Calculated properties

We ran LDA on Gd-substituted wurtzite GaN (16.7% cation-site substitution) ((0001) film, biaxial strain ε = +1%, one quasi-random cation arrangement in a Ga40Gd8N48 cell) (remark: not checked against measurements) and found that its v_L along c at constant D is 6.62 km/s.
We ran B2GP-PLYP-D3(BJ)//ωB97X-D3(BJ) on gaseous i-C3F7CN (name: heptafluoroisobutyronitrile) (remark: not checked against measurements; DFT may falsely share the charge between the ion's pieces) and found that its adiabatic ionization energy (the cation is much stretched) is 12.46 eV.